Simulation summary

zinc-blende SiSn | GFN1-xTB (tight binding) | Vickers hardness (empirical estimate): 3.563 GPa | longitudinal speed of sound in a polycrystal: 4.636 km/s | transverse speed of sound in a polycrystal: 2.306 km/s | elastic Debye temperature: 255.3 K